| formula | symmetry | case | method | result |
|---|---|---|---|---|
| Sn3CuPd4Sr2 | P-4m2 | - | DFT-r2SCAN | average DOS within approximately ±0.4 eV of the Fermi level 0.491 states/eV per atom |
| GeSeTe | C2 | neutral Te on the Se site, 36-atom cell | DFT-HSE06 | calculated largest energy gap near the Fermi level 0.836 eV; calculated energy separation between the highest filled and lowest empty states 0.836 eV |
| ReZnF6(11-20) surface | R-3 | 10.3 Å film | HISS | electron affinity (EA) 4.01 eV |
| IrZr3 | Pm-3n | - | DFT-r2SCAN | formation energy from the elements -0.49 eV per atom |